Compound; Symmetry; Functional; Remark; Result; expt.
tetragonal Sr2TiRuO6; No. 87; TPSS; doubtful: the cells may be in different spin or electronic states, so their differences needn't come from the stated change; density of states within about 0.2 eV of the Fermi level 0.220 states/eV per atom; -
TiS; R-3m; DFT-PBEsol; -; density of states within about 0.2 eV of the Fermi level 0.811 states/eV per atom; -
monoclinic ZrTiWSi6; No. 3; DFT (r2SCAN); -; "lattice constant a 4.777 Å; lattice constant b 6.585 Å; lattice constant c 4.779 Å; density 6.229 g/cm³; mean distance to the nearest neighbour 2.552 Å; β of the conventional cell 119.4 °"; -
MgS; P63mc; SevenNet-l3i5 (machine-learned potential); -; formation energy -1.4 eV/atom; MgS (Fm-3m): formation enthalpy = -84.39 kcal/mol, or -1.83 eV/atom (298 K)